crystal; space group; case; method; result
zinc-blende Sn0.5Ge0.5; -; under 4 GPa pressure; MACE-MPA-0 (machine-learned potential); cell volume per atom 27 Å3/atom
K3PS2Se2; Fmm2; -; DFT (LDA); E_form -1.0 eV per atom